Calculated properties

MgY<sub>2</sub>Cu (space group P4/mmm) by MACE-MPA-0 (machine-learned potential) => E<sub>form</sub> -0.16 eV/atom
ZrTaV<sub>10</sub> (space group C2/m) by MACE-MPA-0 (machine-learned potential) => E<sub>form</sub> 0.09 eV/atom
ordered GaSe<sub>0.75</sub>S<sub>0.25</sub> (space group Cm) by PET-OMAD-S+D3(BJ) (machine-learned potential) => E<sub>form</sub> -0.57 eV/atom
Zr<sub>4</sub>InB<sub>2</sub>Se (space group P-6m2) by DFT (r2SCAN) => E<sub>form</sub> -0.89 eV/atom
Li<sub>2</sub>RbF<sub>3</sub> (space group #139) by PET-MAD-S 1.6+D3(BJ) (machine-learned potential) => E<sub>form</sub> -3.13 eV/atom
V<sub>6</sub>AlZn (space group Pm-3) by DFT-PBEsol => E<sub>form</sub> -0.05 eV/atom
NaRbSe (space group P4/nmm) by PET-OMat-S (machine-learned potential) => E<sub>form</sub> -0.84 eV/atom
Sr4S2BrCl3 (space group Cm) by WC (remark: doubtful: it includes the strain energy of another functional's geometry) => E<sub>form</sub> -2.34 eV/atom
TaBSe (space group R-3m) by RPA@r2SCAN => E<sub>form</sub> -0.86 eV/atom
CrCoNi<sub>3</sub> (space group Cm) by PET-OMat-S (machine-learned potential) => E<sub>form</sub> 0.02 eV/atom
Na2CdTiO4 (space group I-4) by MS-PBEl => E<sub>form</sub> -2.04 eV/atom
BaRuIn<sub>3</sub> (space group Pm-3m) by SOGGA => E<sub>form</sub> -0.25 eV/atom